Computed values

substitutional N at the O site in amorphous InGaZnO4, oxygen position formerly bound to zinc (1.91 Å) and indium (2.16, 2.16, 2.29 Å), electron chemical potential at the CBM, atomic references ½N2 and ½O2 by HISS (remark: a learned potential made the glass; not checked against measurements, and a related check on crystals missed; one site in one model) → defect formation energy, q = +1 6.86 eV, defect formation energy, q = -1 3.76 eV
RuO(Me-amd) adsorbed on Ru(10-11), Me-amd: N,N'-dimethylacetamidinate by optB88-vdW//rev-vdW-DF2 (remark: the same calculation in rev-vdW-DF2 missed its lab check) → E_form (ref. Ru(s), CH4(g), NH3(g), H2O(g), H2(g)) 2.29 eV
NH/C49-TiSi2(021) (Si-terminated, a < c < b) by RPBE//rev-vdW-DF2 (remark: the same calculation in rev-vdW-DF2 missed its lab check) → formation energy (reference species: NH3(g), H2(g)) -0.35 eV
CH3O adsorbed on the Mo (111) facet by RPBE//rev-vdW-DF2 (remark: the same calculation in rev-vdW-DF2 missed its lab check) → formation energy (gas-phase references: CH4, H2O, H2) 0.44 eV
cyclo-[CH2CH2CH2CH2CH] on Si-terminated NbSi2(10-12) by optB88-vdW//rev-vdW-DF2 (remark: the same calculation in rev-vdW-DF2 missed its lab check) → formation energy (reference species: CH4(g), H2(g)) 3.07 eV
Ni(cyclo[C(CHCH3)CHCHCHCH]) adsorbed on Al/Ni-terminated NiAl(110) by r²SCAN+rVV10//rev-vdW-DF2 (remark: the same calculation in rev-vdW-DF2 missed its lab check) → ΔEf (vs. Ni(s), CH4(g), H2(g)) 7.84 eV
adsorbed SiBrN(CH3)2 on Si-terminated Mo3Si(110) by r²SCAN+rVV10//rev-vdW-DF2 (remark: the same calculation in rev-vdW-DF2 missed its lab check) → ΔE_form against gas-phase CH4, NH3, SiH4, HBr and H2 -0.71 eV
cyclo[CCHCHCHCH] adsorbed on Si-terminated CoSi2(111) precovered with 2.0 Co(Cp) per nm², slab area 1.49 × 10⁻¹⁴ cm² per cell by optB88-vdW//rev-vdW-DF2 (remark: the same calculation in rev-vdW-DF2 missed its lab check on clean surfaces) → formation energy (reference species: CH4(g), H2(g)) 5.65 eV
CHNCH adsorbed on Si-terminated tetragonal MoSi2(112) by rev-vdW-DF2 (remark: this method missed its lab check; the surface itself rearranges) → formation energy (gas-phase references: CH4, NH3, H2) 3.29 eV
F_O in amorphous In-Ga-Zn-O (In:Ga:Zn = 1:1:4), for EF at the conduction band minimum and ½F2 and ½O2 reservoirs, at the oxygen site formerly bound to gallium at 1.84 and 1.88 Å and zinc at 2.02 and 2.25 Å by hybrid DFT (HSE06) (remark: a learned potential made the glass; not checked against measurements; one site in one model; includes a lasting rearrangement of the glass) → defect formation energy, q = +1 -0.90 eV, defect formation energy, q = -1 0.87 eV
Ta(HCl)NCl2/ε-TaN(10-11) (N-terminated surface) by r²SCAN+rVV10//rev-vdW-DF2 (remark: the same calculation in rev-vdW-DF2 missed its lab check; some starts fell apart, so it may be short-lived) → formation energy referenced to solid Ta and gas-phase HCl, NH3 and H2 -5.94 eV
F at an interstitial site in amorphous In-Ga-Zn oxide (In:Ga:Zn = 2:1:2 at. ratio), fluoride site in the -1 state, F–cation distances 2.06 Å (Zn), 2.09 Å (Zn), 2.37 Å (In), EF at the CB edge, w.r.t. ½F2 by DFT (r2SCAN) (remark: a learned potential made the glass; not checked against measurements; one site in one model) → defect formation energy, q = -1 -2.96 eV